First-principles data

Formula & System & Theory & Voronoi atomic spin population ρ [electrons] \\
\hline
Si & In$_{\mathrm{Si}}$–V$_{\mathrm{Si}}$ pair, charge -2, spin 1/2, about C2h symmetry, nucleus: Si with 3 Si at 2.34 to 2.39 Å and 1 In at 2.83 Å, with the most spin, mean of 4 alike & PBEsol on HSE06 geometries & 0.111 \\